With DFT (LDA), we obtain for rhombohedral H4SnNCl3 in R3, rhombohedral (at 3 GPa) (remark: without LO-TO splitting) a highest phonon wavenumber at q = 0 (without LO–TO splitting) of 3267 cm⁻¹.
With DFT (r2SCAN), we obtain for orthorhombic Al3BP3As in Pmm2, orthorhombic (-0.5% biaxial strain in the (001) plane) (remark: without LO-TO splitting) a highest phonon wavenumber at q = 0 (without LO–TO splitting) of 641 cm⁻¹.
With hybrid DFT (HSE06), we obtain for Ti2CSi in P63/mmc (+1% biaxial strain in the (0001) plane) a lowest q = 0 optical phonon frequency ν_opt (minus sign if imaginary) of 122.0 cm⁻¹.
With hybrid DFT (HSE06), we obtain for Ti2CuAg3 in P-6m2 (-1.5% biaxial strain in the (11-20) plane) a density of states within about 0.2 eV of the Fermi energy of 0.570 states/eV per atom, a strain-induced change in total energy of 5.333 meV per atom and a mean in-plane stress σ∥ (positive = tensile) of -3.789 GPa.
Calculations on trigonal AlGaNP in P3m1, trigonal with DFT (r2SCAN) yield a lowest q = 0 optical phonon frequency ν_opt (minus sign if imaginary) of 116.5 cm⁻¹.
With SevenNet-l3i5+D3(BJ) (machine-learned potential), we obtain for TiP2O6F2 in P-3 a lowest q = 0 optical phonon frequency ν_opt (minus sign if imaginary) of 72.12 cm⁻¹.
With MACE-MPA-0 (machine-learned potential), we obtain for tetragonal Al4Co6NbTa in I4/mmm, tetragonal (-2.25% biaxial strain in the (001) plane) a strain-induced change in total energy of 11.28 meV per atom and a mean in-plane stress σ∥ (positive = tensile) of -6.497 GPa.
With PET-OMat-S (machine-learned potential), we obtain for monoclinic AgBSe2 in C2/m, monoclinic a cell volume per atom of 21.2 Å³/atom.
With HISS, we obtain for monoclinic Sn3Ba2O8 in C2/m, monoclinic a me* of 0.38 m_e.
With r2SCAN+rVV10, we obtain for cubic PbFeF6 in Fm-3m, cubic an E_form of -2.38 eV/atom.
Calculations on hexagonal CaNaAt3 in P6_3/mmc, hexagonal (at 2 GPa) with hybrid DFT (HSE06) yield a calculated minimum direct band gap of 2.341 eV.
Calculations on tetragonal dimanganese phosphide in I4/mcm, tetragonal with DFT-PBEsol yield a bulk elastic modulus of 267 GPa.